[PET-OMat-S+D3(BJ) (machine-learned potential)] MgAl2SnO6 [P-3m1, #164]: volume = 11.6 Å³/atom
[HSE06] MnAl [Pm-3m], +1% biaxial strain in the (110) plane: calculated band gap = 0.00 eV
[HISS] Pd2Cu7Sn3 [Imm2, #44]: calculated band gap = 0.00 eV
[PBEsol] Mn3Fe3PdNi [Cmcm, #63], at 3 GPa: volume = 11.7 Å³/atom
[HSE06] Mn2CoMg [F-43m, #216] (remark: doubtful): density of states within about 0.2 eV of the Fermi level = 0.302 states/eV per atom, spin polarisation near the Fermi level = 83.27 %, largest spin moment on one atom = 4.095 μB
[PBEsol] Ba2SnTiO6 [P4/mmm, #123], P4/mmm starting geometry: calculated band gap = 2.47 eV
[HISS] SrNiSn2Ge [I4mm, #107]: density of states within about 0.2 eV of the Fermi level = 0.238 states/eV per atom, shear modulus (Hill average) = 40.15 GPa, Young's modulus (Hill average) = 101.8 GPa, elastic constant C11 = 123.0 GPa, elastic constant C12 = 41.57 GPa, elastic constant C13 = 51.24 GPa
[r2SCAN0] wurtzite-stannite MgCu2SiS4: calculated smallest direct gap = 4.077 eV; vs observed: band gap 3.2 eV (orthorhombic)
[TPSS] Li7TaO6 [R3, #146], shear strain of +4.5% between the [11-20] and [1-100] directions: calculated band gap = 4.72 eV
[r2SCAN] ordered Ga0.125Al0.875P0.25As0.75 [Pm, #6] (remark: doubtful): mean electron effective mass = 0.33 m_e
[r2SCAN] Ni2Ag2Cu3Al3 [Cm]: shortest distance from Cu to its first shell of neighbours = 2.341 Å, longest distance from Cu to its first shell of neighbours = 2.949 Å
[PBEsol] IrNi5 [P-62m, #189], at 4 GPa: volume = 11.0 Å³/atom
[LDA] Ni2Ag4Cu3Sn3 [P3m1]: density of states within about 0.4 eV of the Fermi level = 0.401 states/eV per atom
[PBEsol] YAuO2 [P63/mmc, #194]: volume = 16.2 Å³/atom
[RPA@PBEsol] CoAu2SnIn [P3m1, #156], spin-polarized, FM (remark: doubtful: it includes the strain energy of another functional's geometry): formation energy = 0.00 eV/atom
[r2SCAN] Au5Si [Amm2, #38]: calculated band gap = 0.00 eV